## TiCrB in C2/m
r2SCAN results
permittivity at 633 nm (ε1): 6.7
permittivity at 633 nm (ε2): 27

## Ir5B4 in P63/mmc
r2SCAN results
permittivity at 633 nm (ε1): 1.1
permittivity at 633 nm (ε2): 16